First-principles data

According to RPBE ΔSCF on r²SCAN+rVV10 geometries, an S atom (bonded to 2 Ni and 2 Al of the surface) of reacted COS (split into CO (on Ni) and S (on Al and Ni)) on bare, unpassivated (110) NiAl (coverage 1.08 × 10¹⁴ cm⁻²) (remark: its lab check passed, but had no case like this; other products may be lower) has a core-level S 2p3/2 binding energy (from the Fermi level, calibrated to one measured line) of 161.53 eV.

According to RPBE ΔSCF on r²SCAN+rVV10 geometries, an S atom (bonded to 2 H, and to Mo of the surface) of intact adsorbed H2S on Mo(110) with one threefold-site O atom per two top-layer Mo atoms (2×1 periodicity) (coverage 0.89 × 10¹⁴ cm⁻²) (remark: at best metastable, as a reacted form is lower) has a core-level S 2p3/2 binding energy (from the Fermi level, calibrated to one measured line) of 164.10 eV.

At the r²SCAN ΔSCF on r²SCAN+rVV10 geometries level, an S atom (bonded to H and C, and to Al of the surface) of intact adsorbed EtSH on amorphous Al2O3 surface with OH at an areal density of 7.2 nm⁻² (coverage 0.90 × 10¹⁴ cm⁻²) (remark: its lab check passed, but had no case like this; one small patch, and a learned potential made the glass; the surface is metastable, as it has a lower form) shows a core-level S 2p3/2 binding energy (from the vacuum level of the adsorbate-free surface, calibrated to one measured line) of 169.42 eV.

According to r²SCAN ΔSCF on r²SCAN+rVV10 geometries, an S atom (bonded to H and C, and to Ir of the surface) of intact adsorbed MeSH on bare Ir(111) surface (coverage 0.98 × 10¹⁴ cm⁻²) (remark: its lab check passed, but had no case like this) has a core-level S 2p3/2 binding energy (from the Fermi level, calibrated to one measured line) of 163.73 eV.

According to PBEsol ΔSCF on r²SCAN+rVV10 geometries, an S atom (in C6H13S; bonded to C, and to 3 W of the surface) of reacted HexSH (split into C6H13S (on W) and H (on W)) on bare W(110) surface (coverage 0.88 × 10¹⁴ cm⁻²) (remark: its lab check passed, but had no case like this; other products may be lower) has a core-level S 2p3/2 binding energy (from the Fermi level, calibrated to one measured line) of 163.02 eV.

At the r²SCAN ΔSCF on r²SCAN+rVV10 geometries level, an S atom (bonded to 2 C, and to Hf of the surface) of intact adsorbed thiophene on OH-terminated m-HfO2(-111) (terminal OH: 2.3 nm⁻², bridging OH: 2.3 nm⁻²) (coverage 0.76 × 10¹⁴ cm⁻²) (remark: its lab check passed, but had no case like this) shows a core-level S 2p3/2 binding energy (from the vacuum level of the adsorbate-free surface, calibrated to one measured line) of 169.40 eV.

According to r²SCAN ΔSCF on r²SCAN+rVV10 geometries, an S atom (in F2S, which has no bond to the surface; bonded to 2 F) of reacted SF6 (split into F2S (with no bond to the surface) and 4 × F (on Ti)) on bare, unpassivated (100) TiN (coverage 0.86 × 10¹⁴ cm⁻²) (remark: its lab check passed, but had no case like this; other products may be lower; a charge-transfer final state, so the main line may lie higher) has a core-level S 2p3/2 binding energy (from the Fermi level, calibrated to one measured line) of 164.82 eV.

According to PBEsol ΔSCF on r²SCAN+rVV10 geometries, an S atom (bonded to H and C, and to Ga of the surface; donating an H bond to O) of intact adsorbed EtSH on amorphous InGaZnO4 surface with OH at an areal density of 6.9 nm⁻² (coverage 0.86 × 10¹⁴ cm⁻²) (remark: its lab check passed, but had no case like this; one small patch, and a learned potential made the glass; the surface is metastable, as it has a lower form) has a core-level S 2p3/2 binding energy (from the vacuum level of the adsorbate-free surface, calibrated to one measured line) of 168.40 eV.

According to HSE06 ΔSCF on r²SCAN+rVV10 geometries, an S atom (bonded to 2 H, and to Si of the surface) of intact adsorbed H2S on amorphous SiO2 after drying, with 1.4 free OH/nm² and exposed, strained Si centers (coverage 0.69 × 10¹⁴ cm⁻²) (remark: its lab check passed, but had no case like this; one small patch, and a learned potential made the glass; the surface is metastable, as it has a lower form) has a core-level S 2p3/2 binding energy (from the vacuum level of the adsorbate-free surface, calibrated to one measured line) of 171.77 eV.

According to RPBE ΔSCF on r²SCAN+rVV10 geometries, an S atom (in OS; bonded to O, and to Si and Ni of the surface) of reacted SOCl2 (split into OS (on Ni and Si) and 2 × Cl (on Si)) on clean NiSi(010) (Pnma setting, b the shortest axis) (coverage 0.89 × 10¹⁴ cm⁻²) (remark: its lab check passed, but had no case like this; the thin slab distorts; the surface is metastable, as it has a lower form; other products may be lower) has a core-level S 2p3/2 binding energy (from the Fermi level, calibrated to one measured line) of 162.78 eV.

According to r²SCAN ΔSCF on r²SCAN+rVV10 geometries, an S atom (bonded to 2 Ru and Al of the surface) of reacted COS (split into CO (on Ru) and S (on Al and Ru)) on bare, unpassivated (110) RuAl (coverage 1.00 × 10¹⁴ cm⁻²) (remark: its lab check passed, but had no case like this; other products may be lower) has a core-level S 2p3/2 binding energy (from the Fermi level, calibrated to one measured line) of 161.31 eV.

At the RPBE ΔSCF on r²SCAN+rVV10 geometries level, an S atom (bonded to 3 Ru of the surface) of adsorbed atomic S on bare Ru(0001) (coverage 0.99 per nm²) shows a core-level S 2p3/2 binding energy (from the Fermi level, calibrated to one measured line) of 161.60 eV.